a-InGaZnO (In:Ga:Zn = 5:1:6), O atom (bonded to 2 In and 3 Zn; to 2 In and 4 Zn without the defect; 2.41 Å from the defect) at an O vacancy (charge +2; the missing O was bonded to 2 In and 2 Zn; nearest metals Zn at 2.1 Å, In at 2.2 Å, In at 2.3 Å, Zn at 2.4 Å and Zn at 3.2 Å) by LAK on r2SCAN geometries (remark: such values missed their lab check; a learned potential made the glass) => ¹⁷O QCC (C_Q) -2.70 MHz
alpha-gallium(III) nitride, B_{Ga}-Ca_{Ga}, charge 0, spin 1/2, about Cs symmetry, nucleus: Ca with 4 N at 2.22 to 2.29 Å, part of the defect, 3.14 Å from the atom with the most spin by HSE06 => calcium-43 NQCC -1.75 MHz, nuclear quadrupole coupling asymmetry η 0.38, net unpaired spin inside the atomic Voronoi polyhedron 0.000 electrons
subsurface interstitial O under the Al-terminated NiAl(100) surface, the most weakly bound atom of an adsorbed layer of 10.6 O atoms/nm² (7 per cell), with the others left on the surface, most stable site 2.15 to 4.3 Å deep by rev-vdW-DF2 (remark: this method missed its lab check on pure metals; the layer reconstructs the surface, and other reconstructions may be lower; a whole plane shifted sideways, so it may depend on the slab's size; metastable, as a structure with another adatom moved lies lower; reference state: metastable, as a structure with a displaced host atom lies lower) => relative energy vs. surface O 2.93 eV
α-cristobalite SiO2(101) surface with 4.9 single silanol groups per nm², band of the bend of OH bonded to Si (mixed with the Si-O stretch of OH bonded to Si; one mode per cell) at the reacting site before the step O-Hf(C5H5)(NMe2)(OH)* + H2O → O-Hf(C5H5)(OH)2* + HNMe2 (earlier: HfCp(NMe2)3 binds at O-H and loses NMe2 as HNMe2, then H2O replaces the grafted group's NMe2 with OH, releasing HNMe2), simulation cell of 1.6 nm² by r2SCAN+rVV10 (remark: such values missed their lab check in r2SCAN+rVV10) => wave number (harmonic) 881 cm^-1
amorphous In-Ga mixed oxide with a molar In-to-Ga ratio of 1:5, Ga atom (bonded to 4 O at 1.82 to 1.89 Å) (the 2nd highest in coupling of 4 such), no defects, quench #4 by r2SCAN with semicore states (remark: such values missed their lab check; a learned potential made the glass) => quadrupole interaction constant C_Q of the ⁷¹Ga nucleus 15.2 MHz
Al/m-ZrO2(-111) (single adatom, clean surface) by transition-state theory on rev-vdW-DF2 with r2SCAN+rVV10's prefactor (remark: the same calculation in r2SCAN+rVV10 missed its lab check on barriers) => k_hop per path along the easiest direction (T = 25 °C) 0.24 s⁻¹, k_hop per path along the easiest direction (T = 100 °C) 130 s⁻¹, k_hop per path along the easiest direction (T = 250 °C) 180000 s⁻¹, k_hop per path along the easiest direction (T = 400 °C) 1e+07 s⁻¹
As diffusion along the Σ5 (210)[001] symmetric tilt grain boundary in fcc Rh by PBEsol (remark: the same calculation in r2SCAN missed its lab check) => sum of migration energy along [001] and any defect formation energy 1.69 eV, sum of migration energy along [1-20] and any defect formation energy 2.38 eV, activation energy in the easiest direction minus the bulk value -1.43 eV, activation energy in the easiest direction minus the bulk value, plus the segregation energy -2.72 eV
ordered Ga0.5Al0.5Sb (#115), Ni_{i}, chemically ordered alloy by DD-RSH-CAM => Ni–Al nearest-neighbour bond length for charge +1 2.60 angstrom, Ni–Ga nearest-neighbour bond length for charge 0 2.56 angstrom
SiF3CH3(ads) → SiF2CH3(ads) + F(ads) on C54-TiSi2(131) (Si/Ti termination, a < b < c) by r2SCAN+rVV10//rev-vdW-DF2 (remark: the same calculation in rev-vdW-DF2 missed its lab check; DFT didn't follow the whole path) => activation energy (E_a) relative to the adsorbed reactant state 0.32 eV, transition-state energy referenced to the vapor-phase reactant -0.59 eV
HfS2 (P-3m1) with Br on 2.08% of the S sites (6.2×10²⁰ cm⁻³), bulk layered crystal, periodic array of neutral dopants, at the undoped r2SCAN+rVV10 lattice, no spin-orbit coupling by HSE06 on r2SCAN+rVV10 geometries (remark: not checked against measurements) => VBM energy of the doped crystal relative to the pristine VBM, after alignment at the host cores -0.056 eV, valence-band-edge spectral weight after doping 98 %, atom-projected weight of Br at the valence band edge E_V 1.1 %, CBM energy of the doped crystal relative to the pristine CBM, after alignment at the host cores -0.049 eV, spectral weight P_Km(k) of the conduction band edge state 89 %, Br contribution to the conduction band minimum 0.2 %
amorphous In-Zn oxide (In:Zn = 1:3), Zn atom (neighbours O at 1.96, 2.08, 2.09 and 2.22 Å; H at 1.88 Å; nearest metal Zn at 2.96 Å; 1.88 Å from the defect) at an O vacancy holding one H (charge +1; as H on metal; the missing O was bonded to 4 Zn; nearest metals Zn at 1.9 Å, Zn at 2.0 Å, Zn at 2.0 Å, Zn at 3.0 Å and Zn at 3.5 Å) by r2SCAN (remark: not checked against measurements; a learned potential made the glass; without the cell's charged background, about 0.2 eV higher per unit of positive charge; with the core hole its sign may differ) => initial-state Zn 1s core-level binding energy shift relative to the Zn average in the defect-free film 0.38 eV, Zn 1s binding energy shift without final-state effects, relative to the same atom in the absence of the defect 0.69 eV
iridium dioxide (IrO2) (#136), Ga diffusion via vacancies, Ir-site substitutional–vacancy pair, vacancy also on the Ir site by PBEsol on r2SCAN geometries (remark: the same calculation in r2SCAN missed its lab check) => activation energy of diffusion at a fixed vacancy concentration 4.76 eV
5-atom Pd cluster on TiN(111) terminated by a complete F layer at the positions of the next N layer, most favorable adsorption geometry found, cluster unreacted with the surface by RPBE (remark: the same calculation in r2SCAN+rVV10 missed its lab check; rests on an intact structure that is metastable against reacting with the surface; an idealized termination) => binding energy per atom relative to free atoms (positive = bound) 1.51 eV, fragmentation energy into adsorbed clusters of 3 and 2 atoms 3.31 eV
A-type lanthana, Sr_{La}, total magnetic moment 2 μB for q = +1 and 1 μB for q = 0 by HISS (remark: the same atoms are lower as another defect; the host also self-traps holes; such values missed their lab check) => optical ionization energy (vertical) for hole detrapping from charge +1 2.09 eV
ordered Mg0.75Cd0.25Te (#215), Gd_{Mg}, ordered alloy, elemental reference states for all atomic chemical potentials by r2SCAN+rVV10 with HSE06 band edges (remark: the guest's 4f shell is frozen; not checked against measurements) => midgap formation energy -0.64 eV, favored charge state for the Fermi level at the gap center 1 e
gaseous sulfuryl chloride (SO2Cl2), S atom (bonded to 2 O and 2 Cl), isolated, in vacuum by CCSD(T) with a fixed core hole on r2SCAN+rVV10 geometries => ΔBE(S 2p3/2) vs. gas-phase H2S (reference S bonded to 2 H) 5.85 eV
fcc Cu Σ5(310)[001] symmetric tilt grain boundary with substitutional Au, GB doped with 1 Au per 0.20 nm², tension along z (GB normal) at 0 K, ε_xx = ε_yy = 0, 40-site bicrystal, min. width 3.6 Å, inter-GB distance 12 Å, ε_zz referred to the undoped bicrystal length, σ_zz > 0 for tension by RPBE (remark: not fully relaxed) => normal stress at 18% elongation 7.6 GPa
the gas-phase silylation RuCl4 + SiHCl3 → Ru(SiCl3)Cl3 + HCl by ωB97M-V//ωB97X-D3(BJ) => Eckart transmission coefficient for the highest-energy transition state at 100 °C 1.1, Eckart transmission coefficient for the highest-energy transition state at 200 °C 1.1, Eckart transmission coefficient for the highest-energy transition state at 300 °C 1, Eckart transmission coefficient for the highest-energy transition state at 400 °C 1
Al–amidinate cleavage in adsorbed [MeC(NMe)2]AlCl yielding surface-bound AlCl and MeC(NMe)2 fragments on Al/Ru-terminated RuAl(110), Me-amd: N,N'-dimethylacetamidinate by harmonic transition-state theory on optB88-vdW//rev-vdW-DF2 (remark: the same calculation in rev-vdW-DF2 missed its lab check on barriers) => log10 of the rate constant of the forward reaction in s⁻¹ at 200 °C 9.2, log10 of the rate constant of the forward reaction in s⁻¹ at 300 °C 9.5, log10 of the rate constant of the forward reaction in s⁻¹ at 400 °C 9.7, log₁₀(k_−1/s⁻¹), reverse step, per site with θ = 1 for each reacting adsorbate, T = 300 °C 11.2
wurtzite GaN alloyed with Li and Zr at 12.5% and 25% of the cation sites, respectively, no applied stress, one quasirandom Ga30Zr12Li6N48 supercell, lowest-energy route found for polarity inversion of 48 f.u., path unconstrained by LDA (remark: not checked against measurements) => ferroelectric switching barrier 64.1 meV per formula unit
fluorinated anatase TiO2(101) surface bearing 10.3 F per nm², reaction Ti(NMe2)3* + F* + Ga(NMe2)3(g) → Ti(NMe2)4* + GaF(NMe2)2(g) at a top Ti atom (originally bonded to 4 O and 2 F), cell area 1.16 nm² by HSE06-D3(BJ)//r2SCAN+rVV10 (remark: not checked against measurements; a state may be metastable) => reaction energy of ligand uptake 1.21 eV
aqueous cleavage of the Si-C bond of Si(OH)-CH2 at a corner of the cage Si4(CH2)6, whose other corners bear H (a cluster model of SiC) by water, explicit solvation +3 H2O, pure water, dissociative mechanism by LC-ωPBE-D3(BJ)/SMD//B3LYP-D4 (remark: this method missed its lab check; no saddle was found, so a constrained structure stands in for it) => ΔG_TS2 relative to the free reactants (Si-O bond forming, T = 25 °C) 118.0 kJ/mol
the reactant complex of the gas-phase insertion Ta(CH3)3Cl2 + SiCl2 → Ta(SiCl3)(CH3)3Cl, singlet by ωB97X-D3(BJ) => ΔS(298 K, 1 bar) relative to separated reactants -171.0 J/(mol K), Ta–Cl bond length (additional bond between the reactants) 2.87 angstrom, Ta-Cl Mayer bond order (extra bond between the reactants) 0.29, Hirshfeld group charge Q of the atoms originating from the first reactant 0.08 e
tungsten carbide (WC) (#187), Cd_{C}, chemical potentials bounded by the elemental phases or spontaneous vacancy formation, competing compounds not considered by PBEsol on r2SCAN geometries (remark: not checked against measurements) => solution energy of Cd under W-rich conditions, relative to bulk Cd 10.52 eV, solution energy of Cd under C-rich conditions, relative to bulk Cd 11.01 eV